First-principles data

Crystal & Space group & Method & Remark & Energy of mixing from Mg2SiO4 and Mg2GeO4 in the P-3m1 structure [meV/atom] \\
\hline
Mg4SiGeO8 & P3m1 & HSE06 & doubtful: it includes the strain energy of another functional's geometry & 0.993 \\